Calculated properties

When Al2YLaSe6 [R32] is calculated with DFT (PBEsol), the effective mass of electrons is 0.78 m₀.

When CdS [P6_3mc] is calculated with DFT (r2SCAN), the effective mass of electrons is 0.15 m₀. In experiments on CdS (phase not stated), the electron mass is 0.2 m_e (isotropic).

When WTiZnO6 [Cm] (ε_[100] = +2%, uniaxial) is calculated with DFT (LDA) (remark: doubtful), the effective mass of electrons is 1.48 m₀.

When BAlN2 [P-4m2] is calculated with revTPSS, the effective mass of electrons is 0.41 m₀.